Relaxed structures from a DFT study of the etch step (*NH)Si(CH3)3 + HF(g) + H2O(g) → *NH2 + H2O(g) + SiF(CH3)3(g) (HF breaking the last Si-N back bond, with H2O as the proton's relay) on α-cristobalite SiO2(101) with 4.9 single silanols per nm²

They can include metastable forms, forms that only their symmetry keeps from distorting, and reference structures, such as a clean host or a free molecule. Many lattices were held, and may come from another functional. Learned potentials proposed many of the starting structures, and made any amorphous part.

A slab (3 C, 1 F, 28 H, 1 N, 64 O and 33 Si atoms), relaxed in r2SCAN+rVV10 with the first 40 atoms held:
130
Lattice="12.8567 0 0 -2.0524 12.6918 0 0 0 27.5" pbc="T T F"
H 7.08 2.814 6
H 3.353 5.987 6
H -0.375 9.16 6
H 8.755 12.333 6
H 1.73 0.184 6.474
H 10.859 3.357 6.474
H 7.132 6.53 6.474
H 3.405 9.703 6.474
O 5.86 1.102 7.332
O 2.133 4.275 7.332
O 11.262 7.448 7.332
O 7.535 10.621 7.332
Si 6.589 2.542 7.355
Si 2.862 5.715 7.355
Si -0.866 8.888 7.355
Si 8.264 12.061 7.355
Si 2.254 0.295 7.843
O 9.267 0.518 7.773
Si 11.383 3.467 7.843
O 5.539 3.691 7.773
Si 7.656 6.64 7.843
O 1.812 6.864 7.773
Si 3.929 9.813 7.843
O 10.941 10.037 7.773
O 0 2.816 7.898
O 9.129 5.989 7.898
O 5.402 9.162 7.898
O 1.675 12.335 7.898
Si 5.232 0.017 8.345
O 2.383 1.84 8.29
Si 1.505 3.19 8.345
O 11.512 5.013 8.29
Si 10.634 6.363 8.345
O 7.785 8.186 8.29
Si 6.907 9.536 8.345
O 4.058 11.358 8.29
O 7.806 2.577 8.414
O 4.078 5.75 8.414
O 0.351 8.923 8.414
O 9.481 12.096 8.414
Si 9.109 1.723 8.842
Si 10.774 11.238 8.845
O 10.409 2.679 8.865
Si 5.376 4.891 8.859
O 6.681 5.844 8.866
Si 1.648 8.068 8.858
O 2.958 9.014 8.867
O -0.772 12.186 8.867
O 5.314 0.612 9.847
O 1.547 3.824 9.826
O 10.646 6.999 9.828
O 6.941 10.149 9.837
O 8.934 1.132 10.332
O 10.504 10.667 10.328
O 5.168 4.322 10.36
O 1.419 7.542 10.371
O 0.101 2.118 11.204
O 9.204 5.325 11.246
O 1.807 11.579 11.183
Si 4.649 0.299 11.283
Si 0.894 3.532 11.267
Si 10 6.736 11.281
O 5.563 8.423 11.267
Si 6.318 9.857 11.293
O 3.617 1.499 11.607
O -0.123 4.728 11.63
O 8.989 7.937 11.655
O 5.273 11.041 11.651
Si 11.065 10.843 11.832
Si 9.422 1.355 11.855
Si 5.648 4.475 11.903
Si 1.913 7.686 11.908
O -0.329 10.175 11.906
O 3.391 7.06 12.046
O 10.887 0.724 12.114
O 7.134 3.874 12.092
O 9.535 2.914 12.246
O -1.629 12.401 12.237
Si 12.442 1.085 12.347
Si 1.167 10.607 12.317
O 2.059 3.496 12.388
Si 8.67 4.276 12.367
O 5.726 6.023 12.358
O 11.179 6.724 12.385
Si 4.927 7.428 12.381
O 2.016 9.23 12.406
O 7.474 9.901 12.421
O 5.763 0.255 12.467
O 8.352 0.584 12.785
Si 3.372 2.618 12.751
O 4.633 3.628 12.843
Si -0.371 5.857 12.767
Si 8.813 9.069 12.806
O 10.064 10.089 12.844
Si 5.106 12.18 12.791
O 0.899 6.854 12.855
O 1.173 11.447 13.71
O -0.198 1.772 13.813
O 8.816 4.927 13.849
O 5.111 8.192 13.801
H 3.189 0.885 14.114
H 0.706 1.733 14.157
O 3.05 1.846 14.152
O -0.722 5.141 14.185
H 9.716 5.062 14.178
H 5.346 10.418 14.192
H -0.419 4.234 14.306
O 8.703 8.426 14.286
N 5.127 11.41 14.341
H 8.139 7.653 14.392
H 8.215 12.315 14.402
H 4.473 8.005 14.518
H 1.688 11.086 14.463
H 7.934 1.78 15.136
H 3.706 11.004 15.106
H 8.224 10.838 15.376
C 7.924 11.891 15.365
O 2.882 10.609 15.573
F 3.26 8.138 15.691
H 3.065 9.092 15.668
Si 6.102 12.055 15.69
C 7.605 1.124 15.946
H 6.514 1.202 16.011
H 8.495 12.404 16.146
H 2.846 11.004 16.451
H 8.017 1.519 16.879
H 5.659 9.943 16.943
C 5.683 11.011 17.187
H 4.728 11.275 17.652
H 6.451 11.148 17.954

A slab (3 C, 1 F, 28 H, 1 N, 64 O and 33 Si atoms), relaxed in r2SCAN+rVV10 with the first 40 atoms held:
130
Lattice="12.8567 0 0 -2.0524 12.6918 0 0 0 27.5" pbc="T T F"
H 7.08 2.814 6
H 3.353 5.987 6
H -0.375 9.16 6
H 8.755 12.333 6
H 1.73 0.184 6.474
H 10.859 3.357 6.474
H 7.132 6.53 6.474
H 3.405 9.703 6.474
O 5.86 1.102 7.332
O 2.133 4.275 7.332
O 11.262 7.448 7.332
O 7.535 10.621 7.332
Si 6.589 2.542 7.355
Si 2.862 5.715 7.355
Si -0.866 8.888 7.355
Si 8.264 12.061 7.355
Si 2.254 0.295 7.843
O 9.267 0.518 7.773
Si 11.383 3.467 7.843
O 5.539 3.691 7.773
Si 7.656 6.64 7.843
O 1.812 6.864 7.773
Si 3.929 9.813 7.843
O 10.941 10.037 7.773
O 0 2.816 7.898
O 9.129 5.989 7.898
O 5.402 9.162 7.898
O 1.675 12.335 7.898
Si 5.232 0.017 8.345
O 2.383 1.84 8.29
Si 1.505 3.19 8.345
O 11.512 5.013 8.29
Si 10.634 6.363 8.345
O 7.785 8.186 8.29
Si 6.907 9.536 8.345
O 4.058 11.358 8.29
O 7.806 2.577 8.414
O 4.078 5.75 8.414
O 0.351 8.923 8.414
O 9.481 12.096 8.414
Si 9.109 1.723 8.84
Si 10.774 11.237 8.845
O 10.409 2.679 8.867
Si 5.375 4.892 8.863
O 6.684 5.841 8.865
Si 1.648 8.067 8.861
O 2.957 9.016 8.865
O -0.774 12.188 8.867
O 5.312 0.616 9.846
O 1.538 3.822 9.828
O 10.635 6.991 9.832
O 6.951 10.158 9.832
O 8.933 1.128 10.331
O 10.504 10.661 10.325
O 5.17 4.339 10.371
O 1.428 7.537 10.371
O 0.085 2.136 11.217
O 5.575 8.394 11.224
O 1.773 11.592 11.161
Si 4.613 0.306 11.265
Si 0.883 3.548 11.272
O 9.202 5.325 11.276
Si 9.992 6.74 11.289
Si 6.313 9.828 11.27
O 3.609 1.521 11.593
O -0.129 4.747 11.636
O 5.25 11.01 11.62
O 8.978 7.944 11.656
Si 9.427 1.349 11.85
Si 11.064 10.84 11.83
Si 5.637 4.496 11.92
Si 1.923 7.704 11.911
O -0.335 10.171 11.921
O 10.887 0.725 12.127
O 7.12 3.882 12.112
O 3.399 7.077 12.059
O -1.632 12.403 12.218
O 9.507 2.9 12.259
Si 1.161 10.623 12.326
Si 12.446 1.086 12.353
O 2.047 3.508 12.395
Si 8.657 4.275 12.39
O 5.72 6.037 12.389
O 11.171 6.743 12.392
Si 4.933 7.455 12.401
O 2.025 9.254 12.375
O 7.453 9.911 12.413
O 5.745 0.247 12.451
Si 5.09 12.183 12.703
O 8.362 0.535 12.772
Si 3.36 2.628 12.752
O 4.621 3.635 12.85
Si -0.371 5.884 12.77
Si 8.797 9.081 12.801
O 10.048 10.099 12.84
O 0.898 6.878 12.851
O 1.199 11.469 13.701
O -0.187 1.745 13.828
O 5.149 8.278 13.768
O 8.812 4.896 13.88
H 3.174 0.871 14.096
O 3.034 1.834 14.137
H 5.354 10.379 14.136
H 0.724 1.718 14.156
H 9.71 5.086 14.187
O -0.729 5.176 14.191
O 8.67 8.457 14.288
N 5.093 11.369 14.305
H 8.179 12.206 14.283
H -0.363 4.3 14.355
H 7.973 7.809 14.431
H 4.455 8.266 14.528
H 1.758 11.114 14.471
H 4.12 11.265 14.742
H 7.986 1.742 15.098
H 8.207 10.759 15.305
C 7.92 11.814 15.267
O 2.785 10.706 15.522
F 3.514 8.48 15.571
H 3.092 9.596 15.571
Si 6.136 12.028 15.699
C 7.63 1.093 15.901
H 6.537 1.164 15.934
H 8.53 12.345 16.005
H 2.534 10.981 16.408
H 8.008 1.495 16.845
H 5.65 9.901 16.872
C 5.679 10.96 17.147
H 4.706 11.217 17.571
H 6.429 11.078 17.936

A slab (3 C, 1 F, 28 H, 1 N, 64 O and 33 Si atoms), relaxed in r2SCAN+rVV10 with the first 40 atoms held:
130
Lattice="12.8567 0 0 -2.0524 12.6918 0 0 0 27.5" pbc="T T F"
H 7.08 2.814 6
H 3.353 5.987 6
H -0.375 9.16 6
H 8.755 12.333 6
H 1.73 0.184 6.474
H 10.859 3.357 6.474
H 7.132 6.53 6.474
H 3.405 9.703 6.474
O 5.86 1.102 7.332
O 2.133 4.275 7.332
O 11.262 7.448 7.332
O 7.535 10.621 7.332
Si 6.589 2.542 7.355
Si 2.862 5.715 7.355
Si -0.866 8.888 7.355
Si 8.264 12.061 7.355
Si 2.254 0.295 7.843
O 9.267 0.518 7.773
Si 11.383 3.467 7.843
O 5.539 3.691 7.773
Si 7.656 6.64 7.843
O 1.812 6.864 7.773
Si 3.929 9.813 7.843
O 10.941 10.037 7.773
O 0 2.816 7.898
O 9.129 5.989 7.898
O 5.402 9.162 7.898
O 1.675 12.335 7.898
Si 5.232 0.017 8.345
O 2.383 1.84 8.29
Si 1.505 3.19 8.345
O 11.512 5.013 8.29
Si 10.634 6.363 8.345
O 7.785 8.186 8.29
Si 6.907 9.536 8.345
O 4.058 11.358 8.29
O 7.806 2.577 8.414
O 4.078 5.75 8.414
O 0.351 8.923 8.414
O 9.481 12.096 8.414
Si 9.109 1.723 8.84
Si 10.774 11.237 8.846
O 10.409 2.678 8.868
Si 5.375 4.892 8.863
O 6.684 5.841 8.865
Si 1.649 8.067 8.861
O 2.957 9.018 8.865
O -0.774 12.188 8.867
O 5.31 0.617 9.846
O 1.537 3.821 9.829
O 10.635 6.99 9.833
O 6.946 10.168 9.827
O 8.933 1.123 10.33
O 10.507 10.661 10.327
O 5.166 4.338 10.369
O 1.439 7.538 10.373
O 0.084 2.137 11.223
O 5.579 8.396 11.214
O 1.766 11.599 11.163
Si 4.608 0.312 11.263
Si 0.881 3.55 11.273
O 9.205 5.329 11.286
Si 9.994 6.745 11.293
Si 6.309 9.834 11.264
O 3.605 1.527 11.592
O -0.129 4.752 11.635
O 5.24 11.011 11.618
O 8.981 7.951 11.653
Si 9.427 1.346 11.849
Si 11.063 10.839 11.834
Si 5.638 4.496 11.917
Si 1.933 7.707 11.913
O -0.335 10.171 11.93
O 10.886 0.722 12.13
O 7.12 3.876 12.101
O 3.411 7.092 12.074
O -1.633 12.402 12.222
O 9.504 2.897 12.254
Si 1.162 10.625 12.327
O 5.741 0.256 12.447
Si 12.445 1.086 12.357
O 2.045 3.513 12.396
Si 8.655 4.272 12.39
O 5.728 6.037 12.383
O 11.177 6.751 12.392
Si 4.951 7.461 12.404
O 2.028 9.259 12.377
O 7.454 9.929 12.399
Si 5.083 12.187 12.697
O 8.363 0.527 12.772
Si 3.359 2.635 12.752
O 4.621 3.64 12.848
Si -0.366 5.89 12.769
O 0.906 6.88 12.85
Si 8.788 9.088 12.797
O 10.049 10.094 12.845
O 1.21 11.473 13.701
O -0.19 1.743 13.833
O 5.198 8.284 13.763
O 8.796 4.878 13.886
H 3.179 0.879 14.099
O 3.035 1.84 14.139
H 5.318 10.378 14.137
H 0.722 1.721 14.16
H 9.684 5.099 14.196
O -0.719 5.184 14.192
O 8.625 8.461 14.28
N 5.066 11.372 14.303
H 8.158 12.167 14.304
H -0.36 4.305 14.354
H 7.834 7.932 14.432
H 1.728 11.097 14.483
H 4.519 8.288 14.558
H 4.099 11.287 14.725
H 7.996 1.738 15.096
H 8.147 10.703 15.305
C 7.885 11.765 15.281
F 3.662 8.508 15.604
H 3.113 9.641 15.612
O 2.742 10.681 15.574
Si 6.107 12.019 15.709
C 7.632 1.095 15.901
H 6.541 1.185 15.94
H 8.503 12.271 16.031
H 2.474 10.922 16.465
H 8.021 1.493 16.844
H 5.471 9.923 16.873
C 5.611 10.97 17.158
H 4.683 11.315 17.619
H 6.396 11.01 17.921

A slab (3 C, 1 F, 28 H, 1 N, 64 O and 33 Si atoms), relaxed in r2SCAN+rVV10 with the first 40 atoms held:
130
Lattice="12.8567 0 0 -2.0524 12.6918 0 0 0 27.5" pbc="T T F"
H 7.08 2.814 6
H 3.353 5.987 6
H -0.375 9.16 6
H 8.755 12.333 6
H 1.73 0.184 6.474
H 10.859 3.357 6.474
H 7.132 6.53 6.474
H 3.405 9.703 6.474
O 5.86 1.102 7.332
O 2.133 4.275 7.332
O 11.262 7.448 7.332
O 7.535 10.621 7.332
Si 6.589 2.542 7.355
Si 2.862 5.715 7.355
Si -0.866 8.888 7.355
Si 8.264 12.061 7.355
Si 2.254 0.295 7.843
O 9.267 0.518 7.773
Si 11.383 3.467 7.843
O 5.539 3.691 7.773
Si 7.656 6.64 7.843
O 1.812 6.864 7.773
Si 3.929 9.813 7.843
O 10.941 10.037 7.773
O 0 2.816 7.898
O 9.129 5.989 7.898
O 5.402 9.162 7.898
O 1.675 12.335 7.898
Si 5.232 0.017 8.345
O 2.383 1.84 8.29
Si 1.505 3.19 8.345
O 11.512 5.013 8.29
Si 10.634 6.363 8.345
O 7.785 8.186 8.29
Si 6.907 9.536 8.345
O 4.058 11.358 8.29
O 7.806 2.577 8.414
O 4.078 5.75 8.414
O 0.351 8.923 8.414
O 9.481 12.096 8.414
Si 9.109 1.724 8.84
O 10.409 2.679 8.866
Si 5.374 4.885 8.851
O 6.677 5.844 8.867
Si 1.654 8.066 8.862
O 2.954 9.026 8.864
Si 10.778 11.238 8.852
O -0.773 12.191 8.867
O 5.285 0.672 9.812
O 1.546 3.835 9.823
O 10.653 6.993 9.831
O 6.856 10.182 9.835
O 8.946 1.129 10.334
O 5.162 4.236 10.315
O 10.556 10.674 10.349
O 1.498 7.519 10.377
Si 4.599 0.405 11.235
O 0.114 2.162 11.233
O 1.812 11.66 11.21
Si 0.893 3.583 11.271
O 9.183 5.381 11.291
Si 10.002 6.778 11.291
O 5.512 8.505 11.344
Si 6.286 9.919 11.324
O 3.546 1.582 11.556
O -0.122 4.785 11.618
O 9.018 8.01 11.626
Si 9.467 1.391 11.84
Si 5.675 4.437 11.838
O 5.254 11.097 11.794
Si 1.981 7.711 11.919
Si -1.755 10.862 11.863
O 7.15 3.803 12.034
O -0.282 10.224 12.001
O 10.915 0.744 12.122
O 9.583 2.953 12.2
O 5.805 6.004 12.151
O 3.447 7.092 12.175
O -1.609 12.429 12.249
O 2.073 9.272 12.343
O 5.773 0.477 12.355
Si 12.467 1.113 12.365
O 2.053 3.581 12.403
Si 8.659 4.278 12.359
O 11.181 6.764 12.4
Si 5.023 7.387 12.431
O 7.507 10.003 12.373
Si 1.236 10.655 12.351
Si 3.357 2.682 12.734
O 8.402 0.635 12.804
O 4.647 3.655 12.822
Si -0.349 5.913 12.764
O 0.915 6.919 12.849
Si 8.805 9.125 12.791
Si 5.061 12.37 12.756
O 10.093 10.102 12.871
O 1.396 11.47 13.747
O -0.183 1.79 13.836
O 8.724 4.845 13.874
O 5.458 7.82 13.915
H 3.204 0.929 14.106
O 3.048 1.888 14.126
H 0.724 1.769 14.176
O -0.647 5.2 14.195
H 9.562 5.195 14.198
O 8.566 8.451 14.24
H -0.401 4.272 14.283
H 7.689 8.052 14.354
H 4.942 8.518 14.415
N 4.744 11.938 14.452
H 1.449 10.915 14.589
H 7.955 12.086 14.57
H 3.807 12.309 14.639
H 4.572 10.843 14.653
H 8.478 2.096 14.99
F 4.215 9.618 15.102
H 7.42 10.636 15.436
C 7.498 11.726 15.495
H 2.724 9.742 15.638
H 6.883 2.073 15.749
C 7.9 1.669 15.811
Si 5.851 12.505 15.818
O 1.805 10.048 15.863
H 1.277 9.256 15.996
H 8.184 11.96 16.316
H 8.331 2.039 16.748
H 4.956 10.749 17.304
C 5.024 11.839 17.339
H 4.01 12.233 17.455
H 5.59 12.123 18.231

A slab (3 C, 1 F, 28 H, 1 N, 64 O and 33 Si atoms), relaxed in r2SCAN+rVV10 with the first 40 atoms held:
130
Lattice="12.8567 0 0 -2.0524 12.6918 0 0 0 27.5" pbc="T T F"
H 7.08 2.814 6
H 3.353 5.987 6
H -0.375 9.16 6
H 8.755 12.333 6
H 1.73 0.184 6.474
H 10.859 3.357 6.474
H 7.132 6.53 6.474
H 3.405 9.703 6.474
O 5.86 1.102 7.332
O 2.133 4.275 7.332
O 11.262 7.448 7.332
O 7.535 10.621 7.332
Si 6.589 2.542 7.355
Si 2.862 5.715 7.355
Si -0.866 8.888 7.355
Si 8.264 12.061 7.355
Si 2.254 0.295 7.843
O 9.267 0.518 7.773
Si 11.383 3.467 7.843
O 5.539 3.691 7.773
Si 7.656 6.64 7.843
O 1.812 6.864 7.773
Si 3.929 9.813 7.843
O 10.941 10.037 7.773
O 0 2.816 7.898
O 9.129 5.989 7.898
O 5.402 9.162 7.898
O 1.675 12.335 7.898
Si 5.232 0.017 8.345
O 2.383 1.84 8.29
Si 1.505 3.19 8.345
O 11.512 5.013 8.29
Si 10.634 6.363 8.345
O 7.785 8.186 8.29
Si 6.907 9.536 8.345
O 4.058 11.358 8.29
O 7.806 2.577 8.414
O 4.078 5.75 8.414
O 0.351 8.923 8.414
O 9.481 12.096 8.414
Si 9.108 1.724 8.843
Si 1.646 8.065 8.846
O 10.41 2.676 8.867
Si 5.376 4.893 8.86
O 6.682 5.845 8.865
O 2.955 9.016 8.869
Si 10.778 11.235 8.852
O -0.773 12.189 8.865
O 5.314 0.64 9.835
O 1.536 3.82 9.832
O 10.673 6.996 9.826
O 6.898 10.156 9.834
O 8.925 1.152 10.343
O 1.403 7.483 10.329
O 10.557 10.65 10.339
O 5.177 4.337 10.366
O 1.86 11.603 11.207
Si 4.667 0.335 11.276
O 0.191 2.109 11.282
Si 0.938 3.545 11.305
O 9.266 5.329 11.273
Si 10.073 6.737 11.298
Si 6.382 9.868 11.331
O 5.675 8.421 11.411
O 3.627 1.508 11.635
O -0.09 4.721 11.696
O 9.066 7.933 11.682
O 5.302 11.015 11.742
Si 9.489 1.35 11.844
Si 1.999 7.629 11.823
Si -1.709 10.811 11.84
Si 5.708 4.466 11.895
O 3.475 6.983 11.866
O -0.233 10.162 11.912
O 10.944 0.691 12.025
O 7.196 3.846 12.016
O -1.568 12.371 12.239
O 9.584 2.897 12.288
O 2.15 9.184 12.257
O 7.619 10.014 12.348
Si 1.283 10.548 12.297
O 5.826 0.331 12.424
Si 12.484 1.044 12.367
O 2.138 3.545 12.392
Si 8.72 4.263 12.364
O 5.805 5.999 12.398
O 11.261 6.726 12.388
Si 4.943 7.373 12.419
O 8.452 0.552 12.807
Si 3.424 2.646 12.773
Si -0.277 5.887 12.815
O 1.018 6.855 12.841
Si 8.868 9.082 12.812
Si 5.144 12.247 12.759
O 4.72 3.608 12.851
O 10.184 10.027 12.866
O 1.431 11.251 13.759
O 12.553 1.647 13.87
O 8.926 4.841 13.87
O 4.775 7.997 13.898
H 8.645 5.745 14.067
H 3.244 0.952 14.207
H 0.559 1.887 14.227
O 3.121 1.911 14.196
O 8.542 8.388 14.228
O -0.439 5.289 14.307
H 5.5 8.55 14.352
H 1.813 10.645 14.431
N 5.042 11.624 14.42
H 11.582 4.854 14.505
H 7.166 2.188 14.616
H 5.69 10.75 14.581
H 4.115 11.212 14.604
H 7.764 8.801 14.684
H 3.48 8.933 14.682
F 6.354 9.529 15.023
H 9.832 0.567 15.082
O 2.991 9.608 15.209
H 5.661 1.632 15.361
C 6.745 1.699 15.499
Si 7.519 0.048 15.831
C 9.366 0.054 15.926
H 7.689 11.718 15.954
H 2.957 9.263 16.106
H 6.924 2.362 16.352
H 9.695 0.555 16.841
H 3.618 11.815 17.204
C 4.707 11.874 17.287
H 5.106 10.858 17.368
H 4.938 12.403 18.215

A slab (3 C, 1 F, 28 H, 1 N, 64 O and 33 Si atoms), relaxed in r2SCAN+rVV10 with the first 40 atoms held:
130
Lattice="12.8567 0 0 -2.0524 12.6918 0 0 0 27.5" pbc="T T F"
H 7.08 2.814 6
H 3.353 5.987 6
H -0.375 9.16 6
H 8.755 12.333 6
H 1.73 0.184 6.474
H 10.859 3.357 6.474
H 7.132 6.53 6.474
H 3.405 9.703 6.474
O 5.86 1.102 7.332
O 2.133 4.275 7.332
O 11.262 7.448 7.332
O 7.535 10.621 7.332
Si 6.589 2.542 7.355
Si 2.862 5.715 7.355
Si -0.866 8.888 7.355
Si 8.264 12.061 7.355
Si 2.254 0.295 7.843
O 9.267 0.518 7.773
Si 11.383 3.467 7.843
O 5.539 3.691 7.773
Si 7.656 6.64 7.843
O 1.812 6.864 7.773
Si 3.929 9.813 7.843
O 10.941 10.037 7.773
O 0 2.816 7.898
O 9.129 5.989 7.898
O 5.402 9.162 7.898
O 1.675 12.335 7.898
Si 5.232 0.017 8.345
O 2.383 1.84 8.29
Si 1.505 3.19 8.345
O 11.512 5.013 8.29
Si 10.634 6.363 8.345
O 7.785 8.186 8.29
Si 6.907 9.536 8.345
O 4.058 11.358 8.29
O 7.806 2.577 8.414
O 4.078 5.75 8.414
O 0.351 8.923 8.414
O 9.481 12.096 8.414
Si 1.647 8.064 8.845
Si 10.779 11.238 8.848
Si 9.107 1.721 8.852
O 10.409 2.676 8.865
Si 5.377 4.893 8.856
O 6.681 5.847 8.866
O 2.954 9.016 8.868
O -0.773 12.192 8.866
O 5.276 0.65 9.825
O 1.514 3.825 9.831
O 10.712 6.995 9.819
O 6.91 10.146 9.849
O 1.418 7.468 10.326
O 10.563 10.652 10.336
O 8.926 1.157 10.355
O 5.174 4.344 10.364
O 9.22 5.351 11.232
Si 4.636 0.394 11.28
O 0.143 2.15 11.306
Si 0.898 3.582 11.303
Si 10.044 6.744 11.256
O 5.527 8.485 11.341
Si 6.304 9.909 11.326
O 1.775 11.684 11.257
O 9.037 7.971 11.54
O 3.618 1.602 11.613
O -0.124 4.776 11.674
O 5.289 11.102 11.715
Si 1.95 7.668 11.836
Si -1.745 10.836 11.847
Si 9.443 1.371 11.876
Si 5.692 4.506 11.892
O 3.41 6.996 11.996
O -0.276 10.188 11.992
O 10.905 0.722 12.085
O 7.171 3.888 12.052
O 2.121 9.23 12.209
O -1.619 12.395 12.245
O 9.563 2.934 12.271
O 5.8 6.063 12.34
Si 1.252 10.592 12.333
O 5.806 0.402 12.39
Si 12.448 1.077 12.394
O 2.094 3.61 12.392
Si 8.706 4.297 12.356
O 11.183 6.746 12.398
Si 4.915 7.412 12.383
O 7.489 9.894 12.435
Si 8.835 9.039 12.731
O 8.403 0.609 12.847
Si 3.391 2.72 12.762
Si -0.336 5.925 12.804
O 0.928 6.935 12.846
O 10.09 10.054 12.834
Si 5.093 12.281 12.823
O 4.675 3.701 12.86
O 8.951 4.92 13.839
O 1.444 11.216 13.82
O 12.58 1.67 13.898
O 4.857 8.055 13.89
H 8.779 5.861 13.981
O 8.67 8.149 14.085
H 0.613 1.885 14.207
O 3.046 1.994 14.178
H 3.379 1.097 14.303
O -0.481 5.319 14.296
H 5.636 8.472 14.28
H 1.871 10.593 14.448
N 4.996 11.632 14.387
H 11.572 4.817 14.471
H 7.712 11.864 14.648
H 4.182 11.093 14.655
H 8.107 8.492 14.794
H 3.463 8.867 14.769
H 9.246 11.115 15.108
H 5.235 12.266 15.138
O 2.861 9.41 15.32
C 8.342 11.593 15.499
H 2.325 8.775 15.806
F 6.876 9.215 15.82
H 8.659 12.52 15.988
Si 7.46 10.491 16.692
H 5.056 10.889 17.108
H 9.431 9.177 17.393
C 5.99 11.254 17.543
H 5.998 12.345 17.461
C 8.63 9.718 17.905
H 9.098 10.486 18.529
H 8.115 9.018 18.569
H 5.977 11.006 18.607

A slab (3 C, 1 F, 28 H, 1 N, 64 O and 33 Si atoms), relaxed in r2SCAN+rVV10 with the first 40 atoms held:
130
Lattice="12.8567 0 0 -2.0524 12.6918 0 0 0 27.5" pbc="T T F"
H 7.08 2.814 6
H 3.353 5.987 6
H -0.375 9.16 6
H 8.755 12.333 6
H 1.73 0.184 6.474
H 10.859 3.357 6.474
H 7.132 6.53 6.474
H 3.405 9.703 6.474
O 5.86 1.102 7.332
O 2.133 4.275 7.332
O 11.262 7.448 7.332
O 7.535 10.621 7.332
Si 6.589 2.542 7.355
Si 2.862 5.715 7.355
Si -0.866 8.888 7.355
Si 8.264 12.061 7.355
Si 2.254 0.295 7.843
O 9.267 0.518 7.773
Si 11.383 3.467 7.843
O 5.539 3.691 7.773
Si 7.656 6.64 7.843
O 1.812 6.864 7.773
Si 3.929 9.813 7.843
O 10.941 10.037 7.773
O 0 2.816 7.898
O 9.129 5.989 7.898
O 5.402 9.162 7.898
O 1.675 12.335 7.898
Si 5.232 0.017 8.345
O 2.383 1.84 8.29
Si 1.505 3.19 8.345
O 11.512 5.013 8.29
Si 10.634 6.363 8.345
O 7.785 8.186 8.29
Si 6.907 9.536 8.345
O 4.058 11.358 8.29
O 7.806 2.577 8.414
O 4.078 5.75 8.414
O 0.351 8.923 8.414
O 9.481 12.096 8.414
Si 9.108 1.721 8.851
O 10.408 2.679 8.862
Si 5.378 4.889 8.852
O 6.678 5.849 8.866
Si 1.648 8.068 8.85
O 2.958 9.013 8.87
Si 10.776 11.238 8.851
O -0.773 12.188 8.866
O 5.283 0.639 9.831
O 1.547 3.832 9.823
O 10.679 7.013 9.82
O 6.906 10.149 9.839
O 5.183 4.296 10.343
O 10.534 10.669 10.342
O 8.939 1.157 10.351
O 1.416 7.513 10.356
O 0.124 2.138 11.233
O 9.209 5.351 11.209
O 1.774 11.652 11.222
Si 4.631 0.369 11.28
Si 0.902 3.558 11.271
Si 10.009 6.758 11.258
Si 6.282 9.966 11.316
O 5.49 8.547 11.37
O 3.602 1.58 11.592
O -0.119 4.765 11.613
O 8.998 7.963 11.606
O 5.294 11.189 11.65
Si 9.429 1.386 11.878
Si 5.674 4.495 11.874
Si 1.917 7.702 11.879
Si 11.072 10.847 11.86
O -0.315 10.198 11.978
O 10.896 0.757 12.123
O 7.159 3.909 12.099
O 3.383 7.053 12.065
O 9.569 2.957 12.245
O 5.773 6.068 12.237
Si 8.698 4.311 12.348
O 2.037 9.245 12.34
Si 1.196 10.637 12.349
O -1.644 12.406 12.265
O 5.762 0.378 12.428
Si 12.448 1.104 12.373
O 2.065 3.577 12.394
O 11.174 6.747 12.386
Si 4.92 7.426 12.379
O 7.48 9.967 12.404
Si 3.378 2.691 12.749
O 8.365 0.657 12.835
O 4.644 3.701 12.837
Si -0.371 5.88 12.755
Si 8.78 9.077 12.764
Si 5.081 12.292 12.846
O 0.902 6.893 12.87
O 10.06 10.063 12.851
O -0.178 1.801 13.831
O 8.891 5.021 13.807
O 1.315 11.407 13.766
O 4.946 7.949 13.928
H 0.721 1.733 14.184
O 3.034 1.954 14.158
H 9.777 4.951 14.189
O -0.692 5.167 14.182
O 8.461 8.345 14.18
H 3.365 1.051 14.265
H -0.38 4.26 14.304
H 8.702 7.414 14.262
H 5.766 8.278 14.319
N 4.968 11.607 14.376
H 1.64 10.91 14.549
H 4.096 11.111 14.55
H 8.105 11.785 14.551
H 1.945 7.32 14.758
H 3.471 7.653 14.869
H 9.724 0.677 15.2
O 2.612 7.71 15.342
C 7.666 12.297 15.413
H 2.461 9.094 15.568
F 2.451 10.094 15.709
Si 5.962 11.659 15.815
H 6.757 9.303 15.88
H 8.324 12.124 16.271
H 5.096 9.44 16.526
C 6.08 9.917 16.485
H 7.078 1.078 16.709
C 7.194 0.058 17.087
H 4.147 12.373 17.341
H 6.484 9.917 17.503
H 7.778 0.108 18.011
